DFT results

We ran r²SCAN on HSE06 geometries on the As$_{\mathrm{N}}$-Fe$_{\mathrm{Ga}}$ complex in wurtzite GaN (P6$_3$mc) (charge -1, spin 2, about C1 symmetry, nucleus: Fe with 3 N at 1.98 to 2.08 Å and 1 As at 2.31 Å, part of the defect and with the most spin) (remark: transition-metal guests' couplings missed their lab check; the orbital term is left out, and may be large) and found that its A$_{iso}$(⁵⁷Fe) is -7.46 MHz and its axial component T of the ⁵⁷Fe hyperfine tensor (A∥ = a$_{iso}$ + 2T) is 4.98 MHz.